Calculated properties

According to HISS, near-interface N_O in an a-Al₂O₃/a-InGa₃Zn₂O₈ stack (5.2 Å deep in the a-Al₂O₃ layer measured from interface 1, bonded to 4 Al) (remark: one site in one model; a metastable level in HSE06; includes a wider rearrangement of the stack; the same calculation in HSE06 missed its lab check) has a (+3/+2) charge transition level above the VBM of amorphous InGa₃Zn₂O₈ of 2.52 eV and a (+2/0) charge transition level above the VBM of amorphous InGa₃Zn₂O₈ of 2.31 eV.
According to PBEsol ΔSCF on r²SCAN+rVV10 geometries, a Ru atom (bonded to 7 C, and to N and Si of the surface) of intact adsorbed RuCp2 on bare (0001) face of beta-Si₃N₄ (adsorption density 0.67 nm⁻²) (remark: not checked against measurements; the surface is metastable, as it has a lower form; partly dissociated, with a bond stretched by over 18%; less sure, as electrons probably drifted into a level that the hole pulls down; less sure for a transition metal in a compound) has a core-level Ru 3d5/2 binding-energy shift (relative to Ru bonded to 10 C in gaseous RuCp2) of 0.73 eV.
At the LDA level, polar o-ZrO₂ with 6.25% of the cations replaced by Lu and 1.56% of the O sites left vacant as compensation ((111) layer, -2% biaxial strain, one quasi-random Zr₃₀Lu₂O₆₃ structure, lowest polarization-inversion path found with no constraint on the path, 32 formula units) (remark: not checked against measurements; its saddle is one of uniform reversal) shows a ferroelectric switching barrier of 15.1 meV per formula unit.
At the PBE0-D4//rev-vdW-DF2 level, the sublimation 1/2 Al2(CH2SiMe3)4(dmae)2(s) → AlC12H32NOSi2(g) (CH2SiMe3 has SMILES C[Si](C)(C)[CH2-]) (hypothetical C2/c molecular crystal with 2 formula units in the primitive cell, packing taken from the In analog) (remark: the same calculation in rev-vdW-DF2 missed its lab check on differences between like compounds) shows a static energy of sublimation ΔE_sub, phonons and molecular vibrations excluded of 134.9 kJ mol⁻¹ and a sublimation enthalpy at 298 K, estimated as the static lattice energy magnitude minus 2RT of 130.0 kJ mol⁻¹.
At the PBEsol on HSE06 geometries level, an Ag substitutional on In (Ag_{In}) in c-indium sesquioxide (charge -1, spin 1/2, on the In site with 6 O at a mean 2.19 Å, about C2 symmetry, nucleus: In with 6 O at 2.13 to 2.25 Å, 3.43 Å from the atom with the most spin, mean of 2 alike) (remark: the isotropic part lacks core polarization) shows a ¹¹⁵In isotropic hyperfine constant of -19.3 MHz and a ¹¹⁵In anisotropic HF coupling A_aniso (A∥ = A_iso + 2A_aniso) of 0.30 MHz.
According to RPBE on r²SCAN geometries, a Mn substitutional on B (Mn_{B}) in titanium diboride (P6/mmm, No. 191) (remark: not checked against measurements; may not be converged with the cell's size) has a defect formation energy of dissolved Mn, chemical potentials fixed by bulk Mn and bulk B of 5.77 eV.
At the r²SCAN+rVV10 level, one H2O molecule in glassy Na₂Si₂O₅ (at one cell's bottleneck, in a ring of 4 Na, 2 Si and 6 O atoms, centred 1.45 Å from the nearest atom of the undisturbed glass, closest contact H to O 1.53 Å, at the transition state) (remark: a learned potential made the glass; bonds of the glass change; for the intact gas, which may also react with the glass; a lower path may be missing) shows an atoms-in-molecules (AIM) net molecular charge of -0.06 e, a maximum intramolecular bond length d_max of 1.014 Å, a largest atomic displacement u_max (glass atoms only) of 1.72 Å and a glass strain energy of 0.91 eV.
At the HSE06 (partly with r²SCAN force constants) + T-matrix and Boltzmann transport level, a B substitutional on P (B_{P}) in cubic indium(III) phosphide (F4̄3m, No. 216) (defect conc. 1E20/cm³, zero charge, 2 unpaired e⁻, temp. 300 K, relaxation-time approx.) (remark: the same calculation in r2SCAN missed its lab check; leaves out scattering by the defect's spin or reorientation; rough, as its electronic state depends on the k-points) shows an upper cutoff frequency for 50% of the cumulative phonon thermal conductivity of 1.6 THz and a phonon mean free path Λ corresponding to a normalized cumulative thermal conductivity of 50% of 160 nm.
According to harmonic transition-state theory on rev-vdW-DF2, the reaction Zr(CH3O)(MeCp)(CH3)* → Zr(CH3O)(MeCp)* + CH3* on Al-terminated D023-ZrAl3(110) (remark: this method missed its lab check on barriers) has a log10(kf/s⁻¹) at 200 °C of 10.3, a log10(kf/s⁻¹) at 300 °C of 10.8, a log10(kf/s⁻¹) at 400 °C of 11.2 and a lg(k_rev/s⁻¹) at 300 °C, site-normalised, unit coverages of 7.2.
According to HSE06, the Li-Ca pair (Li_{Ga}–Ca_{Ga}) in beta-gallia (charge -2, spin 1/2, on the Ga site with 4 O at a mean 1.84 Å and the Ga site with 6 O at a mean 2.00 Å, about C1 symmetry, nucleus: O with 2 Ga at 1.78 to 1.84 Å and 1 Li at 1.84 Å, 2.66 Å from the atom with the most spin) has an isotropic ¹⁷O HFCC of -11.5 MHz, an electron–nuclear dipolar coupling constant T for ¹⁷O (A∥ = A_iso + 2T) of -8.93 MHz, a ¹⁷O CQ of -5.64 MHz, an electric field gradient asymmetry parameter of 0.63, a Voronoi atomic spin population ρ of 0.050 electrons and a s-orbital spin population in the atom's PAW sphere of 0.002 electrons.
At the level of a mean-field microkinetic model on rev-vdW-DF2 (worse than guessing on published processes), thermal ALD of Rh on Rh(100) using CpRh(COD) and N₂H₄ (doses: 10 Pa for 2 s then 100 Pa for 10 s, with 5 s purges, cod: 1,5-cyclooctadiene) (remark: this model missed its lab check; the model has no sink for the precursor's carbon, so any that stays limits growth; no sign that the precursor is stable; rests on which adsorbates are assumed to crowd each other; the precursor may go on decomposing, so the real window may end far lower; near this end, the cycles swing, perhaps falsely, and their mean is taken) shows a T_max of the ALD window (temperature scan from 50 to 400 °C) of 400 °C.
At the r2SCAN level, an O atom (bonded to 2 In, 1 Ga and 1 Zn; 3.09 Å from the defect) at an O vacancy with one H 2.7 Å away (charge -1; as H on metal; the missing O was bonded to 2 In and 1 Zn; the metals nearest to the vacant site are Zn at 1.7 Å, In at 1.7 Å, In at 2.3 Å, Zn at 3.2 Å and In at 3.3 Å) in amorphous InGaZnO4 of low density (5.53 g/cm³) (remark: not checked against measurements; a learned potential made the glass; metals trap two of the electrons, and in HSE06 such forms are almost never as stable as charge +1; without the cell's charged background, about 0.2 eV higher per unit of positive charge; with the core hole its sign may differ) shows an initial-state O 1s binding energy relative to the average for oxygen in the defect-free film of 0.32 eV and an initial-state oxygen 1s core-electron binding energy minus that of the same atom without the defect of -0.36 eV.
According to r²SCAN on HSE06 geometries, a Sc substitutional on Al (Sc_{Al}) in corundum (aluminium oxide) (charge +1, spin 1/2, about C1 symmetry, nucleus: O with 3 Al at 1.86 to 2.01 Å, with the most spin) (remark: in a test radical the isotropic part was over 25% off the all-electron value) has an isotropic ¹⁷O HFCC of -70.2 MHz and an electron–nuclear dipolar coupling constant T for ¹⁷O (A∥ = A_iso + 2T) of -81.8 MHz.
According to optB86b-vdW, a bilayer of boron phosphide on MoSSe (S-Mo-Se from the bottom) in AbA Cb stacking (stacking notation starts at the bottom, capitals mark anions, common in-plane lattice imposed on the layers) (remark: not checked against measurements; sensitive to the choice of valence shells) has a ΔE w.r.t. AbA Ba stacking of -24.05 meV per unit cell and a d_int (distance between the layers' facing atomic planes) of 3.373 Å.
At the r²SCAN+rVV10//rev-vdW-DF2 level, Co(acac)3 adsorbed on Si-terminated CoSi2(111) precovered with 5.4 Cl per nm² (1.49 nm² cell, acac: acetylacetonate) (remark: the same calculation in rev-vdW-DF2 missed its lab check on clean surfaces) shows a ΔE_ads (negative for stable adsorption) of -1.08 eV and an adsorption energy difference from the bare surface (positive if weaker) of 0.20 eV.
At the r²SCAN with HSE06 band edges level, Rh on Al's site in Ga7AlAs8 (F-43m) (an ordered alloy) (remark: a charge may not be stable) shows a highest stable defect charge state of 2 e and a minimum stable charge state of -2 e.
At the PBEsol on HSE06 geometries level, an O vacancy (charge 0; 0.1 Å into the amorphous Al2O3 from the interface; nearest its centre are Al at 1.4 Å, Hf at 2.1 Å and Al at 2.1 Å) in a stack of bilayer of a-HfO₂ on top of a-Al₂O₃ (remark: atoms' shifts narrowly missed their lab check; one small model of the interface; a lower structure may be missing) shows an initial-state Al 2p binding energy shift due to the defect, for a single atom 1.4 Å from the defect centre of -0.20 eV, an initial-state Hf 4f binding energy shift due to the defect, for a single atom 2.1 Å from the defect centre of 0.05 eV, an initial-state Al 2p binding energy shift due to the defect, for a single atom 2.1 Å from the defect centre of 0.00 eV, an initial-state O 1s binding energy shift due to the defect, for a single atom 2.3 Å from the defect centre of -0.02 eV, a change in O 1s binding energy on introducing the defect (initial-state model, 2-atom average at 2.5 Å from the defect centre) of 0.17 eV and an initial-state O 1s binding energy shift due to the defect, for a single atom 2.7 Å from the defect centre of 0.13 eV.
According to r²SCAN+rVV10, a surface O atom (bonded to 2 Hf, and to Si of the adsorbate; 0.1 Å above the adsorbate-free surface's top heavy atom) beside reacted SiMe3(NHSiMe3) (split into C3H10NSi (on Hf) and C3H9Si (on O)) on bare monoclinic HfO2(001) (coverage 0.95 per nm²) (remark: the surface is metastable, as it has a lower form; other products may be lower) has a min. O-Hf bond distance of 2.08 Å, a d_max(O–Hf) of 2.27 Å and an interatomic distance of the O-Si bond (substrate to adsorbate) of 1.69 Å.
At the r²SCAN on r²SCAN+rVV10 geometries level, a surface Si atom (bonded to 3 Si, and to N of the adsorbate; 1.9 Å below the adsorbate-free surface's top heavy atom) beside reacted tBuNH2 (bonded to the surface, from which Cl came loose) on Cl–Si(100)(2×1) with one Si–Cl bond per dimer atom (adsorption density 0.85 nm⁻²) (remark: other products may be lower) shows a net Bader charge of the silicon atom in the ground state of 0.42 e and an atoms-in-molecules (AIM) charge on Si with the core vacancy present and its charge counted of -0.50 e.
At the harmonic transition-state theory on optB88-vdW//rev-vdW-DF2 level, the reaction Ru(chd)(CO)3* → Ru(chd)(CO)2* + CO* on Al-terminated RuAl(100) precovered with 1.9 CH3CH(CH2)CH3 per nm² (1.61 nm² cell, chd: 1,3-cyclohexadiene) (remark: the same calculation in rev-vdW-DF2 missed its lab check on clean surfaces' barriers; DFT didn't follow the whole path; may be too fast, as any rise to the separated fragments isn't counted) shows a log10(kf/s⁻¹) at 200 °C of 8.2, a log10(kf/s⁻¹) at 300 °C of 8.9 and a log10(kf/s⁻¹) at 400 °C of 9.4.
At the r²SCAN+rVV10 level, an N atom (in C6H18N3Ti; bonded to 2 C and Ti; one of 2 alike) of the adsorbed product of the step Ti(NMe2)4 → Ti(NMe2)3* + NMe2* on clean Ge(100)-p(2×2) with buckled dimers (adsorption density 0.78 nm⁻²) (remark: the product may have lower forms) shows a min. N-C bond distance of 1.44 Å, a d_max(N–C) of 1.45 Å, a length of the N–Ti bond of 1.87 Å and a height h above the top non-H atom of the adsorbate-free slab of 3.1 Å.
At the r²SCAN+rVV10 on rescaled r²SCAN geometries level, interstitial C in MoN (Pnma) (another low site, C takes a site of N and pushes that atom out, C next to 6 Mo, host N displaced off the lattice sites, 0.07 Å from the nearest ideal N site) (remark: not checked against measurements) shows a ΔE vs. r2SCAN ground-state site (C coordinated by 6 Mo, off-site host N), excl. ZPE of 0.05 eV.
According to transition-state theory on r²SCAN+rVV10, In/anatase TiO₂(101) (single adatom, bare surface) (remark: this method missed its lab check on barriers; the search for paths was incomplete; a saddle lies slightly off the traced path) has an adatom hop rate per path along the second-easiest diffusion direction at 25 °C of 0.00032 s⁻¹, an adatom hop rate per path along the second-easiest diffusion direction at 100 °C of 0.51 s⁻¹, an adatom hop rate per path along the second-easiest diffusion direction at 250 °C of 2300 s⁻¹ and an adatom hop rate per path along the second-easiest diffusion direction at 400 °C of 240000 s⁻¹.
According to PBEsol, the band of the O-H stretch of weakly hydrogen-bonded OH bonded to Si (one mode per cell) at the reacting site after the step O-HfCl3* + glycol → O-HfCl2(OCH2CH2OH)* + HCl (earlier: HfCl4 binds at O-H and loses Cl as HCl) on hydroxylated (101) face of α-cristobalite SiO₂ with 4.9 OH nm⁻² present as single silanols (slab model with a cell area of 1.6 nm²) (remark: not checked against measurements; another conformer than in r2SCAN+rVV10; the product may have lower forms) has an infrared band strength per cell for out-of-plane polarisation of 9.5 km/mol.
At the HISS level, an N vacancy with added H near the interface of pseudomorphic Al0.25Ga0.75N on GaN(0001) (1.6 Å into the Al0.25Ga0.75N from interface 2, the N face, (000-1), of GaN against Al0.25Ga0.75N) (remark: one site in one model; the passivant doesn't stay bonded at the defect; not checked against measurements) shows a binding energy of H relative to a free H atom (positive if bound), charge state +2 before and after binding of 3.53 eV, a H binding energy Eb (free-atom reference, EF at the GaN VBM, positive = bound) of 2.63 eV and a H removal energy referenced to the free atom at EF = (Ec + Ev)/2 of GaN (positive if bound) of 2.33 eV.
According to rev-vdW-DF2, an ordered monolayer of the phosphonic acid C2H7O3P (R-PO(OH)2 → RPO3H* + ½ H2, R = ethyl) on bare Ir(111) substrate (surface density 4.49 molecules per nm², 2 in each cell) (remark: this kind of calculation missed its lab check) has a film thickness from the topmost atom of the uncoated substrate to the topmost atom of the monolayer, ignoring hydrogen of 5.4 Å.
At the HSE06 at r²SCAN's lattice level, the Sc-Cl pair (Sc_{Si}–Cl_{C}) in 4H-silicon carbide (4H host, defect with charge 0 and Cs point-group symmetry) shows an average Cl–Si bond length (2 bonds of the defect Cl, 96-site supercell, single k-point) of 2.247 Å.
At the vdW-DF2 level, ClF₃(ads) on clean Ni(111) (coverage 1.20 per nm², reacted: split into Cl (on Ni) and 3 × F (on Ni), 3 Cl-F bonds opened) (remark: the same calculation in r2SCAN+rVV10 missed its lab check) shows an energy change on reactive adsorption of the gas-phase molecule (negative if exothermic) of -8.79 eV.
According to r²SCAN+rVV10, a vanadium adatom on ruthenium (0001) (remark: the program warned about an electronic state) has a shortest distance to an Ru atom at the transition state of the lowest-barrier hop of 2.21 Å, a height h at the TS of the most favorable hop, above the top atom of the clean surface of 1.69 Å, a QTAIM (Bader) charge at the saddle point of the lowest-barrier hop of 0.83 e and an absolute value of the Hirshfeld-projected spin moment on the adatom, easiest-hop TS of 1.02 μB.
At the PBE0-D3(BJ)/SMD//B3LYP-D4 level, the aqueous cleavage of the Si-N bond of SiF3-NHSi(NH2)3 (a cluster model of silicon nitride) by H3PO4 (3 further explicit waters, etchant at 1 mol/L, associative path) (remark: this method missed its lab check; ωB97M-V's Si-N barriers are far below those from measured etch rates) shows a maximum Gibbs energy rise from the reactants or any minimum to a later transition state at 25 °C of 33.6 kJ mol⁻¹ and a log10 of the pseudo-first-order Eyring rate constant per bond in s⁻¹ at 25 °C and 1 mol/L etchant of 6.9.
At the RPBE//rev-vdW-DF2 level, the reaction Si3H8* → SiH3SiHSiH3* + H* on Co/Si-terminated CoSi(100) precovered with 0.6 iPr-dad per nm² (1.56 nm² cell, iPr-dad: 1,4-diisopropyl-1,4-diazabutadiene) (remark: not checked against measurements; an adsorbate has partly split; an adsorbed state may be short-lived; it may split as it lands) shows an energy of reaction with all species adsorbed separately of -0.46 eV.
At the HSE06 on r²SCAN geometries level, an H atom (neighbours Zn at 1.72 Å (which has 4 O), In at 1.93 Å (3 O); nearest O at 2.43 and 2.47 Å) at an O vacancy holding one H (charge 0; as H on metal; the missing O was bonded to 2 In, 1 Ga and 1 Zn; nearest metals In at 2.0 Å, Zn at 2.2 Å, Ga at 2.4 Å, In at 2.9 Å and Ga at 3.5 Å) in amorphous 2:3:1 indium-gallium-zinc oxide (remark: not checked against measurements; a learned potential made the glass; it may ionize in a larger cell; this form is never the stable one in HSE06) shows an isotropic hyperfine coupling a_iso(¹H) of 100 MHz, a principal value of A(¹H) with the smallest magnitude of 97.0 MHz, a ¹H HFCC (intermediate-magnitude principal component) of 98.0 MHz and a ¹H hyperfine interaction along the principal axis of strongest coupling of 105 MHz.